{"formula": "Cs2SbOF5", "sg": "I4mm, #107", "case": "(100) face, 9.5 Å thick film", "xc": "r2SCAN+D3(BJ)", "EA [eV]": 2.43}